Calculated properties

At the RPBE//r2SCAN+rVV10 level, the reaction Si-H* + Mg(EtCp)2 → Si-Mg(EtCp)* + EtCpH (ligand exchange on a hydrogen-ended surface) on H-terminated Si(100)-(2×1) with one H per dimer atom (periodic cell with a 1.18 nm² cross section) (remark: not checked against measurements) shows an E(pre-reaction complex) − E(surface) − E(gas-phase reactant) of 0.49 eV, a reaction energy with reactants and products at infinite separation of 0.50 eV, a pre-desorption reaction energy E_rxn (vs. separated reactants) of 1.19 eV and an energy of desorption of the volatile reaction product of -0.69 eV.
At the dielectric-dependent range-separated hybrid r2SCAN level, Cr on W's site beside O on Se's site in free-standing monolayer 2H-WSe2 (remark: a charge is only barely stable) shows a stable charge state, max. of 1 e.
At the HSE06-D3//r2SCAN+rVV10 level, NH2 adsorbed on InP(100)-(2×2), ending in P dimers with one H each (coverage 0.72 per nm², reacted: NH3 (with H from the surface, unbound)) (remark: not checked against measurements; other products may be lower) shows a ΔE_ads, reactive, from the gas phase (exothermic < 0) of -2.00 eV.
At the r2SCAN+rVV10 level, a 4-atom Ta cluster on Pt(111) (lowest flat-lying form) (remark: the program warned about an electronic state) shows a smallest Ta-Ta separation within the cluster of 2.66 angstrom, a shortest adsorbate–Pt(surface) distance of 2.42 angstrom, a Bader net charge on the supported cluster (positive = electron-deficient) of 3.44 e, a sum of the Hirshfeld spin moments of the cluster atoms of 1.0 Bohr magnetons and an adhesion energy from a single-point free-cluster reference at the supported geometry (positive if bound) of 19.06 eV.